tetragonal nickel palladium antimonide (Ni2Pd5Sb) in I4/mmm, (116) surface | r²SCAN | E_vac − E_F 4.63 eV
MnRu3 in Pmmn, (010) surface | r²SCAN | γ_surf 2.43 J m⁻²
monoclinic BaBiSbSe2 in Pm | r²SCAN | formation enthalpy -1.08 eV/atom
Sc8CrCo15 in R-3m | r²SCAN | formation enthalpy -0.24 eV/atom
orthorhombic indium tantalum nitride (InTa3N6) in Pbcm | r²SCAN | volume per atom 12.6 Å³/atom
monoclinic intermetallic W2Mo2Mn in C2/m | r²SCAN | maximum local magnetic moment 3.42 μB | spontaneous magnetization 0.00 T | unsigned degree of spin polarisation at E_F 0.00 % | energy of the lowest non-ferromagnetic order relative to the ferromagnetic state -51 meV per magnetic atom
Y2Sc2ZrP3 in P-1 | r²SCAN+rVV10 | maximum local magnetic moment 0.66 μB | spontaneous magnetization 0.00 T | unsigned degree of spin polarisation at E_F 5 %
monoclinic Ge2WSe7 in P2 | r²SCAN+rVV10 | volume per atom 27.6 Å³/atom